Simulation summary

According to DFT-r2SCAN, the 11 O atoms (those within 4 Å of the defect) at interstitial H (charge -1; as H on metal; nearest metals In at 1.8 Å, Ga at 1.9 Å, Ga at 2.5 Å, Ga at 2.8 Å and In at 3.8 Å) in a-InGaZnO4 (cooling rate 3 K/ps) (remark: not checked against measurements; a learned potential made the glass; usually not the lowest form at this charge; includes a lasting rearrangement of the glass; without the cell's charged background, about 0.2 eV higher per unit of positive charge) has a mean O 1s binding energy shift in the initial-state approximation, relative to the same atoms without the defect of -0.17 eV.
At the DFT-r2SCAN level, the 12 O atoms (those within 4 Å of the defect) at an O vacancy holding one H (charge +1; as H on metal; the missing O was bonded to 3 In; nearest metals In at 2.0 Å, In at 2.1 Å, In at 2.2 Å, In at 3.7 Å and In at 3.7 Å) in amorphous ternary oxide containing indium and gallium in a mole ratio of 3 to 1 (remark: not checked against measurements; a learned potential made the glass; without the cell's charged background, about 0.2 eV higher per unit of positive charge) shows a mean O 1s binding energy shift in the initial-state approximation, relative to the same atoms without the defect of 0.21 eV.
At the DFT-r2SCAN level, the 12 O atoms (those within 4 Å of the defect) at interstitial H (charge -1; as H on metal; nearest metals Zn at 1.8 Å, In at 1.9 Å, Zn at 2.9 Å, Ga at 3.0 Å and Zn at 3.2 Å) in amorphous oxide with a metal composition of In:Ga:Zn = 1:1:2 (remark: not checked against measurements; a learned potential made the glass; usually not the lowest form at this charge; without the cell's charged background, about 0.2 eV higher per unit of positive charge) shows a mean O 1s binding energy shift in the initial-state approximation, relative to the same atoms without the defect of -0.17 eV.
At the DFT-r2SCAN level, the 12 O atoms (those within 4 Å of the defect) at interstitial H (charge -1; as H on metal; nearest metals In at 1.7 Å, In at 2.0 Å, Ga at 3.2 Å, Ga at 3.5 Å and In at 3.5 Å) in amorphous ternary oxide containing indium and gallium in a mole ratio of 1 to 1 (remark: not checked against measurements; a learned potential made the glass; usually not the lowest form at this charge; includes a lasting rearrangement of the glass; without the cell's charged background, about 0.2 eV higher per unit of positive charge) shows a mean O 1s binding energy shift in the initial-state approximation, relative to the same atoms without the defect of 0.02 eV.